Calculations on vanadium (V, which isn't a vacancy) on C's site in C (Fd-3m) (charge -1, spin 1, about Td symmetry, nucleus: C with 4 C at 1.54 to 1.56 Å, 2.95 Å from the atom with the most spin, mean of 12 alike) with PBEsol on HSE06 geometries yield a ¹³C Fermi contact term a of 0.80 MHz, an anisotropic ¹³C HFC A_aniso (A∥ = A_iso + 2A_aniso) of 0.68 MHz and a spin-up minus spin-down electron count in the atom's Voronoi cell of 0.004 electrons.

With r²SCAN on HSE06 geometries, we obtain for Au at the Si position in 4H-silicon carbide (P63mc, No. 186) (4H polytype, charge -2, spin 1/2, on the hexagonal site of Si, about Cs symmetry, nucleus: C with 4 Si at 1.87 to 1.90 Å, 4.79 Å from the atom with the most spin, mean of 4 alike) (remark: in a test radical the isotropic part was over 25% off the all-electron value) a ¹³C Fermi contact term a of 5.50 MHz and an anisotropic ¹³C HFC A_aniso (A∥ = A_iso + 2A_aniso) of 1.30 MHz.